{"compound": "wolframite InNbO₄", "method": "r2SCAN+rVV10", "density [g/cm³]": 6.27, "cohesive energy [eV/atom]": 6.03}
{"compound": "Sc3SbSe2", "space_group": "C2/c", "method": "DFT-r2SCAN", "density [g/cm³]": 5.20, "energy above competing phases [meV/atom]": 42, "cohesive energy [eV/atom]": 4.85, "states at Fermi level [per eV per atom]": 0.52}
{"compound": "Ba₃Nd₄O₉", "space_group": "Cc", "method": "DFT-r2SCAN", "density [g/cm³]": 6.93, "energy above competing phases [meV/atom]": 61}
{"compound": "B2 VMn", "system": "no spin", "method": "DFT-r2SCAN", "density [g/cm³]": 7.57, "cohesive energy [eV/atom]": 4.10, "states at Fermi level [per eV per atom]": 0.24}
{"compound": "Ti₅VC₃", "space_group": "C2/m", "method": "DFT-r2SCAN", "density [g/cm³]": 4.72, "energy above competing phases [meV/atom]": 58, "cohesive energy [eV/atom]": 6.36, "states at Fermi level [per eV per atom]": 0.57}
{"compound": "Tl2Se2S", "space_group": "P21/c", "method": "r2SCAN+rVV10", "density [g/cm³]": 6.88, "energy above competing phases [meV/atom]": 96, "cohesive energy [eV/atom]": 2.84}
{"compound": "URuGa", "space_group": "P-62m", "method": "DFT-PBEsol", "density [g/cm³]": 12.95, "energy above competing phases [meV/atom]": 62, "states at Fermi level [per eV per atom]": 1.91}
{"compound": "Ba7MnTa16O48", "space_group": "P-31m", "method": "r2SCANh", "density [g/cm³]": 7.12, "energy above competing phases [meV/atom]": 45}
{"compound": "KAgSe", "space_group": "P4/nmm", "method": "r2SCAN+rVV10", "density [g/cm³]": 4.93, "energy above competing phases [meV/atom]": 9, "cohesive energy [eV/atom]": 3.05, "experiment": "density = 4.84 g/cm³ (PbFCl type, X-ray density, X-ray diffraction)"}
{"compound": "W₃GaAl₃Ge₂", "space_group": "C2", "method": "DFT-r2SCAN", "density [g/cm³]": 10.45, "energy above competing phases [meV/atom]": 42, "cohesive energy [eV/atom]": 5.10, "states at Fermi level [per eV per atom]": 0.26}
{"compound": "Pr₁₅ScI₁₆O₈₀", "space_group": "C2", "method": "DFT-r2SCAN", "density [g/cm³]": 5.51, "energy above competing phases [meV/atom]": 64}
{"compound": "V₂MoO₈", "space_group": "Cmm2", "method": "r2SCAN+rVV10", "density [g/cm³]": 3.82, "energy above competing phases [meV/atom]": 48, "cohesive energy [eV/atom]": 5.82}
{"compound": "ordered Mg₀.₂Zn₀.₈Ag", "space_group": "P4/mmm", "method": "DFT-r2SCAN", "density [g/cm³]": 8.57, "energy above competing phases [meV/atom]": 16, "cohesive energy [eV/atom]": 2.26, "states at Fermi level [per eV per atom]": 0.23}
{"compound": "3R-WS₂", "space_group": "R3m", "method": "r2SCAN+D4", "density [g/cm³]": 7.53, "energy above competing phases [meV/atom]": -920, "experiment": "density = 7.73 g/cm³ (3R)"}
{"compound": "Sc₇As₃", "space_group": "I4/mcm", "method": "DFT-r2SCAN", "density [g/cm³]": 4.29, "energy above competing phases [meV/atom]": -1, "cohesive energy [eV/atom]": 4.68, "states at Fermi level [per eV per atom]": 0.71, "experiment": "density = 4.31 g/cm³ (tetragonal, X-ray density, X-ray diffraction)"}
{"compound": "ordered NbW₀.₅Mo₀.₅", "space_group": "Immm", "method": "DFT-r2SCAN", "density [g/cm³]": 11.58, "energy above competing phases [meV/atom]": 33, "cohesive energy [eV/atom]": 6.68, "states at Fermi level [per eV per atom]": 0.58}
{"compound": "BaPr₂CuO₅", "space_group": "P4/mbm", "method": "r2SCAN+rVV10", "density [g/cm³]": 7.04, "energy above competing phases [meV/atom]": -34}
{"compound": "Zr3WN6", "space_group": "Cmc21", "method": "r2SCAN+rVV10", "density [g/cm³]": 7.25, "energy above competing phases [meV/atom]": -6, "cohesive energy [eV/atom]": 6.99}
{"compound": "GeV₃O₉", "space_group": "Cc", "method": "r2SCAN+U", "density [g/cm³]": 3.24, "energy above competing phases [meV/atom]": 56}
{"compound": "Sc3SbTe3", "space_group": "I4132", "method": "r2SCAN+rVV10", "density [g/cm³]": 5.34, "energy above competing phases [meV/atom]": 8, "cohesive energy [eV/atom]": 4.62, "states at Fermi level [per eV per atom]": 0.06}
{"compound": "Ti₁₅WS₃₂", "space_group": "R3̄m", "method": "r2SCANh", "density [g/cm³]": 3.41, "energy above competing phases [meV/atom]": 47}
{"compound": "U₈CuSb₈Te₇", "space_group": "I4mm", "method": "r2SCAN+rVV10", "density [g/cm³]": 9.30, "energy above competing phases [meV/atom]": 104, "cohesive energy [eV/atom]": 4.60, "states at Fermi level [per eV per atom]": 0.47}
{"compound": "Sr₃GaN₃", "space_group": "P6₃/m", "method": "DFT-r2SCAN", "density [g/cm³]": 4.63, "energy above competing phases [meV/atom]": -30, "cohesive energy [eV/atom]": 4.02, "experiment": "density = 4.616 g/cm³ (hexagonal, 235 K, calculated from X-ray cell)"}
{"compound": "gamma-Ni₂SiO₄", "method": "r2SCAN+U+rVV10", "density [g/cm³]": 5.36, "energy above competing phases [meV/atom]": -17, "experiment": "density = 5.35 g/cm³ (spinel, 298 K, X-ray)"}